DFT results

formula  space group  system  theory  result
trigonal AlGaN2  P3m1, No. 156  -  GW (G₀W₀@PBE)  calculated band gap E_g 4.31 eV
tetragonal Fe2As  P4/nmm, No. 129  (001)-oriented surface, 17.3 Å film  r²SCAN  DOS within ~0.2 eV of E_F 0.714 states/eV per atom; spin polarization near the Fermi level -25.51 %; maximum local spin moment 2.734 Bohr magnetons
hexagonal TaN  P-62m, No. 189  (10-10)-oriented surface, 12.0 Å film  PET-OMAD-S (machine-learned potential)  E_surf 2.49 J/m2
Au2Na  Fd-3m  neutral Na vacancy, 24-atom cell  LDA  DOS within ~0.4 eV of E_F 0.246 states/eV per atom
trigonal Mg2CdZn3O6  P3m1, No. 156  -  PBEsol  formation energy per atom -1.76 eV atom⁻¹
rhombohedral In2GaAl2P5  R3m, No. 160  (11-20)-oriented surface, 8.0 Å film  r2SCAN0+D4  electron affinity χ 3.50 eV
CoNiCu  P3m1  -  PBEsol  magnetic moment per atom 0.74 μ_B/atom
tetragonal TiVO4  I-4m2, No. 119  (100)-oriented surface, 3.8 Å film  PBE  DOS within ~0.2 eV of E_F 0.560 states/eV per atom; spin polarization near the Fermi level 76.72 %; maximum local spin moment 0.515 Bohr magnetons